DFT results

Within transition-state theory on RPBE, a single Pt adatom on θ-TaN(0001), with a full layer of NH in the places of the next N (remark: the same calculation in r2SCAN+rVV10 missed its lab check on barriers; an idealized termination; the prefactor is assumed, and may be tenfold off) is found to have a single-path hopping rate in the most favourable direction at 25 °C of 6e+06 s⁻¹, a single-path hopping rate in the most favourable direction at 100 °C of 1.2e+08 s⁻¹, a single-path hopping rate in the most favourable direction at 250 °C of 4.1e+09 s⁻¹ and a single-path hopping rate in the most favourable direction at 400 °C of 3e+10 s⁻¹.
Within transition-state theory on PBEsol with r2SCAN+rVV10's prefactor, one adsorbed Co atom on an Ag(100) substrate (remark: the same calculation in r2SCAN+rVV10 missed its lab check on barriers) is found to have a single-path hopping rate in the most favourable direction at 25 °C of 0.035 s⁻¹, a single-path hopping rate in the most favourable direction at 100 °C of 23 s⁻¹, a single-path hopping rate in the most favourable direction at 250 °C of 37000 s⁻¹ and a single-path hopping rate in the most favourable direction at 400 °C of 2.2e+06 s⁻¹.
Within transition-state theory on PBEsol, one W atom adsorbed on the Al(111) slab with an applied equibiaxial tensile strain of 1.5% (remark: not checked against measurements; the prefactor is assumed, and may be tenfold off) is found to have a single-path hopping rate in the most favourable direction at 25 °C of 4000 s⁻¹, a single-path hopping rate in the most favourable direction at 100 °C of 350000 s⁻¹, a single-path hopping rate in the most favourable direction at 250 °C of 6.3e+07 s⁻¹ and a single-path hopping rate in the most favourable direction at 400 °C of 1.2e+09 s⁻¹.
a single S adatom on clean NiAl(110) was studied in transition-state theory on r2SCAN+rVV10 (remark: this method missed its lab check on barriers), where its single-path hopping rate in the most favourable direction at 25 °C equals 230 s⁻¹, its single-path hopping rate in the most favourable direction at 100 °C equals 26000 s⁻¹, its single-path hopping rate in the most favourable direction at 250 °C equals 5.7e+06 s⁻¹ and its single-path hopping rate in the most favourable direction at 400 °C equals 1.1e+08 s⁻¹.